When CaGe(PO$_4$)$_2$ in C2/c is calculated with r²SCAN, the shear elastic modulus is 62 GPa and the Young's modulus is 152 GPa.

We ran r2SCAN+rVV10 on CuZn$_7$ in P$\bar{6}$m2 and found that its shear elastic modulus is 64 GPa and its Young's modulus is 161 GPa.

We ran r²SCAN on TaNb$_2$Au in Ama2 and found that its shear elastic modulus is 73 GPa and its Young's modulus is 196 GPa.

When Sb$_8$Se$_3$S$_9$ in P$\bar{1}$ is calculated with r2SCAN+rVV10, the shear elastic modulus is 16 GPa and the Young's modulus is 41 GPa.

We ran r²SCAN on V$_2$CdC in P6$_3$/mmc and found that its shear elastic modulus is 85 GPa and its Young's modulus is 210 GPa.

We ran r²SCAN on FeSbSe in P2$_1$/c and found that its shear elastic modulus is 94 GPa and its Young's modulus is 222 GPa.

When LaSc$_2$Te$_4$ in Cmcm is calculated with r2SCAN+rVV10, the shear elastic modulus is 27 GPa and the Young's modulus is 69 GPa.

When ScAlF$_6$ in Fm$\bar{3}$m is calculated with r²SCAN, the shear elastic modulus is 57 GPa and the Young's modulus is 147 GPa.

When Cu$_2$C$_5$NH$_{12}$Br$_3$ in P$\bar{1}$ is calculated with r2SCAN+rVV10, the shear elastic modulus is 6 GPa and the Young's modulus is 17 GPa.

We ran r²SCAN on CuV$_2$O$_6$ (copper metavanadate) in P$\bar{1}$ and found that its shear elastic modulus is 30 GPa and its Young's modulus is 72 GPa.

We ran r²SCAN on YbB$_{12}$ (ytterbium dodecaboride) in Fm$\bar{3}$m and found that its shear elastic modulus is 205 GPa and its Young's modulus is 467 GPa.

We ran r2SCAN+rVV10 on Pd$_7$MoSe$_{16}$ in R$\bar{3}$ and found that its shear elastic modulus is 28 GPa and its Young's modulus is 78 GPa.

We ran r2SCAN+U on ZnNiMnO$_4$ in Imma and found that its shear elastic modulus is 72.3 GPa and its Young's modulus is 192 GPa.

We ran r²SCAN on W$_2$B (ditungsten boride) in I4/mcm and found that its shear elastic modulus is 171 GPa and its Young's modulus is 442 GPa.

We ran r2SCAN+rVV10 on GdRh$_3$B$_2$ in P6/mmm and found that its shear elastic modulus is 77 GPa and its Young's modulus is 206 GPa.

We ran r²SCAN on Cu$_3$Se$_2$ in P$\bar{4}$2$_1$m and found that its shear elastic modulus is 25 GPa and its Young's modulus is 67 GPa.

When KNaSi2O5 in P21/c is calculated with r²SCAN, the shear elastic modulus is 28 GPa and the Young's modulus is 69 GPa.

When Hf5Te4 in I4/m is calculated with r2SCAN+rVV10, the shear elastic modulus is 40 GPa and the Young's modulus is 104 GPa.

When NaNb$_{15}$N$_{16}$ in Fmm2 is calculated with r²SCAN, the shear elastic modulus is 193 GPa and the Young's modulus is 481 GPa.

We ran r²SCAN on PrBi$_2$O$_4$Br in P4/mmm and found that its shear elastic modulus is 36 GPa and its Young's modulus is 92 GPa.

When skutterudite-type NiSb$_3$ is calculated with r²SCAN, the shear elastic modulus is 39 GPa and the Young's modulus is 101 GPa.

When Au2O(SeO3)2 in Pba2 is calculated with r2SCAN+D4, the shear elastic modulus is 17 GPa and the Young's modulus is 43 GPa.

We ran r2SCAN+rVV10 on Cs$_2$SiF$_6$ (cesium hexafluorosilicate) in Fm$\bar{3}$m and found that its shear elastic modulus is 8 GPa and its Young's modulus is 21 GPa.

When Sr$_5$La$_5$CuNi$_4$O$_{20}$ in P1 is calculated with r2SCAN+U, the shear elastic modulus is 79 GPa and the Young's modulus is 201 GPa.